{"formula": "orthorhombic CsAlH4", "xc": "r²SCAN+rVV10", "ΔEf [eV atom⁻¹]": -0.3, "observed": "CsAlH4 (phase not stated): formation enthalpy -164.8 kJ/mol (single crystal)"}
{"formula": "Na4Te3", "sg": "I-43d", "xc": "r²SCAN+rVV10", "ΔEf [eV atom⁻¹]": -0.8}
{"formula": "TiCuH", "sg": "P4/nmm", "xc": "r2SCAN meta-GGA", "ΔEf [eV atom⁻¹]": -0.3}
{"formula": "S3O8", "sg": "P1", "xc": "r²SCAN+rVV10", "ΔEf [eV atom⁻¹]": -1.1}
{"formula": "BaIr", "sg": "P6_3/mmc", "xc": "DFT (PBEsol)", "ΔEf [eV atom⁻¹]": -0.2}
{"formula": "CaGaSiH", "sg": "P3m1", "xc": "r²SCAN+rVV10", "ΔEf [eV atom⁻¹]": -0.5}
{"formula": "CdTl2In", "sg": "Fm-3m", "xc": "r2SCAN meta-GGA", "ΔEf [eV atom⁻¹]": 0.1}
{"formula": "Li4CdSb2", "sg": "Pmn21", "xc": "r²SCAN+rVV10", "ΔEf [eV atom⁻¹]": -0.6}